First-principles data

With optB88-vdW//rev-vdW-DF2, we obtain for the reaction OOH* → OH* + O* on Pt(111) (remark: not checked against measurements) a reaction energy (each species adsorbed separately) of -1.80 eV.
With HISS, we obtain for O vacancy with added N near the amorphous SiO2/amorphous InGaZnO4 interface (0.3 Å into the amorphous SiO2 from interface 1) (remark: one site in one model; shallow levels aren't counted; the passivant doesn't stay bonded at the defect; includes a wider rearrangement of the stack; a more oxidized form may be more stable; its depth differs with its charge) a stable charge with the Fermi level at the VBM of amorphous InGaZnO4 of 5 e.